Computed values

compound & case & method & remark & result \\
\hline
adsorbate-free Cu(111) & reaction F* + H* → HF (ligand's removal by adsorbed hydrogen; following HF → F* + H*), surface cell area 0.88 nm² & r2SCAN+rVV10 & - & R(H-F) in the transition-state geometry, new bond 1.32 Å; TS bond length r(H–Cu), shortest of 3 bonds broken in the reaction 1.86 Å; length of the longest of 3 scissile H–Cu bonds in the TS geometry 3.21 Å; TS bond length r(F–Cu), shortest of 3 bonds broken in the reaction 2.32 Å; length of the longest of 3 scissile F–Cu bonds in the TS geometry 3.52 Å; lower bound on the imaginary vibrational wavenumber of the transition state 1197 cm^-1 \\
Cu$_{2}$O(100) slab with 5.6 bridge-bonded OH per nm² (native Cu oxide model) & reaction O-H* + MoF6 → O-MoF5* + HF, 1.43 nm² surface unit cell & r2SCAN+rVV10 & - & H–F separation at the saddle point for the bond that forms 1.07 Å; Mo–O separation at the saddle point for the bond that forms 2.10 Å; O–H separation at the saddle point for the bond that breaks 1.27 Å; Mo–F separation at the saddle point for the bond that breaks 2.34 Å; lower bound on the magnitude of the imaginary vibrational frequency at the transition state 187 cm^-1; ZPE(TS) − ZPE(separated reactants) -0.08 eV \\
hydroxylated monoclinic HfO$_{2}$($\bar{1}$11) with 2.3 terminal and 2.3 bridging OH/nm² & reaction O-H* + WF6 → O-WF5* + HF (first ligand exchange), surface cell area 1.31 nm² & r2SCAN+rVV10 & other bonds change too; the saddle covers only part of the step & R(H-F) in the transition-state geometry, new bond 1.44 Å; R(W-O) in the transition-state geometry, new bond 2.04 Å; transition-state interatomic distance of the O–H bond broken in the reaction 1.04 Å; transition-state interatomic distance of the W–F bond broken in the reaction 3.10 Å; lower bound on the imaginary vibrational wavenumber of the transition state 81 cm^-1 \\
Ge(100)-(2×1), with one H on each dimer atom & reaction Ge-H* + WF6 → Ge-WF5* + HF (ligand exchange on a hydrogen-ended surface), 1.28 nm² cell & r2SCAN+rVV10 & - & R(H-F) in the transition-state geometry, new bond 1.20 Å; R(W-Ge) in the transition-state geometry, new bond 2.99 Å; transition-state interatomic distance of the Ge–H bond broken in the reaction 1.79 Å; transition-state interatomic distance of the W–F bond broken in the reaction 2.11 Å; lower bound on the imaginary vibrational wavenumber of the transition state 805 cm^-1 \\
model SiOCH: methylated a-SiO$_{2}$, 2.8 Si-CH$_{3}$ nm⁻², 1.4 OH nm⁻² & reaction O-H* + WF6 → O-WF5* + HF, 1.45 nm² surface unit cell & r2SCAN+rVV10 & one patch of a glass that a learned potential made; the slab may have a lower form & H–F separation at the saddle point for the bond that forms 1.06 Å; W–O separation at the saddle point for the bond that forms 2.02 Å; O–H separation at the saddle point for the bond that breaks 1.31 Å; W–F separation at the saddle point for the bond that breaks 2.22 Å; lower bound on the magnitude of the imaginary vibrational frequency at the transition state 253 cm^-1; ZPE(TS) − ZPE(separated reactants) -0.02 eV \\
Si0.5Ge0.5(100)-(2×1), with one H on each dimer atom & reaction Si-H* + WF6 → Si-WF5* + HF (ligand exchange on a hydrogen-ended surface), 1.22 nm² cell & r2SCAN+rVV10 & one random arrangement of the alloy & R(H-F) in the transition-state geometry, new bond 1.18 Å; R(W-Si) in the transition-state geometry, new bond 2.91 Å; transition-state interatomic distance of the Si–H bond broken in the reaction 1.77 Å; transition-state interatomic distance of the W–F bond broken in the reaction 2.12 Å; lower bound on the imaginary vibrational wavenumber of the transition state 820 cm^-1 \\